According to one-shot HSE06 on r²SCAN+rVV10 orbitals and geometries, a free-standing (001) slab of tetragonal (P42/nmc) HfO₂ with 6 cation layers (indexed on a 3.6 × 3.6 × 5.2 Å cell, with 2 HF taken up on each face per 25 Å² cell) (remark: not checked against measurements; it may have no barrier to the lower form; sensitive to the arrangement of H; only metastable; the k-mesh can miss a band edge) has a mean electron affinity χ of the two faces, referenced to the bulk conduction band minimum of 2.27 eV.
At the HSE06 on r²SCAN+rVV10 geometries level, a free-standing (100) film of 8 cation layers cut from tetragonal (P42/nmc) ZrO2 (indexed on a 3.6 × 3.6 × 5.2 Å cell, with 1 × (3 O replaced by 2 N) on each face per 37 Å² cell) (remark: not checked against measurements; it may have no barrier to the lower form; only metastable; the k-mesh can miss a band edge) shows a mean electron affinity χ of the two faces, referenced to the bulk conduction band minimum of 1.34 eV.
According to one-shot HSE06 on r²SCAN+rVV10 orbitals and geometries, a free-standing (101) slab of tetragonal (P42/nmc) Hf₀.₅Zr₀.₅O₂ with 5 cation layers (indexed on a 3.6 × 3.6 × 5.2 Å cell, Hf and Zr in alternate planes, with 2 H2O taken up on each face per 45 Å² cell) (remark: not checked against measurements; it may have no barrier to the lower form; sensitive to the arrangement of H; only metastable; the k-mesh can miss a band edge) has a bulk-based electron affinity of the surface with the higher vacuum level of 1.96 eV and a depth of the bulk conduction band minimum below vacuum on the lower-vacuum-level side of 1.54 eV.
At the one-shot HSE06 on r²SCAN+rVV10 orbitals and geometries level, a free-standing (001) film of 2 cation layers cut from α-PbO2-type (Pbcn) TiO2 (indexed on a 4.5 × 5.5 × 4.9 Å cell, bare) (remark: not checked against measurements; the film left that phase as it relaxed, and what it became depends on the search; one-shot gaps come out too wide in this compound; the k-mesh can miss a band edge) shows an electron affinity averaged over both surfaces of 3.54 eV and a computed bandgap energy (counting any surface states) of 4.45 eV.